DFT results

According to SevenNet-0 (machine-learned potential), ordered Sr2Sn0.5Ge0.5O4 [C2/m, No. 12] has a Hill-averaged shear modulus G_H of 54.81 GPa, an E_Hill of 140.5 GPa, an isotropic Poisson ratio (VRH) of 0.282, an aggregate compressional wave velocity V_P of 5.710 km s⁻¹, an isotropic aggregate V_S of 3.147 km s⁻¹ and a Debye temperature (elastic) of 429.6 K.